Simulation summary

VTiZrSi$_3$ in #38
functional: DFT (PBE)
average volume per atom: 15.6 Å3/atom